DFT results

## MgS [F-43m]
r2SCAN+D3(BJ) results
energy per atom referenced to the P42/mnm structure: -25.25 meV/atom